Calculated properties

At the LDA level, Sn2Ge3Si3 in Cmm2 (remark: doubtful: it includes the strain energy of another functional's geometry) shows an E_form of 0.08 eV/atom.